compound & symmetry & case & method & average nearest-neighbor distance [angstrom] & slab thickness d between the centres of the outermost atoms [angstrom] & minimum atomic pair distance r_min [angstrom] \\
\hline
Sn2Si3C4Ge & #44 & (010)-oriented surface, 3.4 Å film & DFT-r2SCAN & 1.918 & 9.266 & 1.770 \\